| Formula | Space group | Theory | Result |
|---|---|---|---|
| CH5FO4PSc | #19 | r2SCAN+rVV10 | root-mean-square displacement of scandium atoms along a at 298 K 0.081 Å; √⟨u_b²⟩ of Sc at 298 K 0.090 Å; Sc c-axis RMS displacement at 298 K 0.087 Å; root-mean-square displacement of hydrogen atoms along a at 298 K 0.236 Å; √⟨u_b²⟩ of H at 298 K 0.198 Å; H c-axis RMS displacement at 298 K 0.205 Å |
| X2-Lu2SiO5 | C2/c | DFT (r2SCAN) | root-mean-square displacement of lutetium atoms along a at 298 K 0.066 Å; √⟨u_b²⟩ of Lu at 298 K 0.069 Å; Lu c-axis RMS displacement at 298 K 0.064 Å; root-mean-square displacement of silicon atoms along a at 298 K 0.062 Å; √⟨u_b²⟩ of Si at 298 K 0.061 Å; Si c-axis RMS displacement at 298 K 0.068 Å |